DFT results

* PdNi7Si8 in P-1: r²SCAN atomic volume 12 A^3/atom
* vanadium pentoxide in P4/n: r2SCAN+U energy relative to competing phases -61 meV atom⁻¹
* Hf8Gd8O27 in P-4m2: r²SCAN (remark: the magnetic order is undecided) maximum local moment m_max 6.86 μB, saturation magnetic polarisation Js 0.00 T, E(lowest non-FM order) − E(FM) -3 meV per magnetic atom
* Ni5Si in Cmmm: r²SCAN magnetic moment 0.3 μB per atom
* Ta2Sc2KN5 in R-3m: r2SCAN+rVV10 heat of formation -1.6 eV/atom
* TiAgO2F in Ima2, (011) surface: r²SCAN (remark: may be polar) specific surface energy 0.8 J/m2
* half-Heusler PdMnTe: r²SCAN density 7.64 g/cc, energy relative to competing phases 55 meV atom⁻¹, cohesive energy of the solid 3.66 eV/atom, DOS(EF) 0.02 per eV per atom
* ordered TiOs2Sn0.5Si0.5 in P4/mmm: r²SCAN heat of formation -0.5 eV/atom